Computed values

[DFT (PBEsol)] YMn₄Si₂ (Cmmm, orthorhombic): bulk elastic modulus = 186 GPa